rev-vdW-DF2 gives N at a subsurface interstitial site of Si-terminated MnP-structured RhSi(011) (lattice axes b < a < c, N coverage 10.1 nm⁻² (8 atoms per cell), most weakly bound adatom in its most stable site up to 2.15 Å deep, other adatoms remaining on the surface) (remark: a whole plane shifted sideways, so it may depend on the slab's size; in this small cell a structure with slid planes lies lower) a maximum displacement d_max of any host atom in response to all N in the supercell of 1.25 Å and an E_strain of the host lattice (whole cell, due to all N atoms) of 6.79 eV.